First-principles data

M11 run on Li2GeTe3 in Imm2 finished: calculated bandgap energy = 5.0 eV
HSE03 run on zirconium aluminum boride Zr2AlB6 in R-3m finished: calculated bandgap energy = 0.0 eV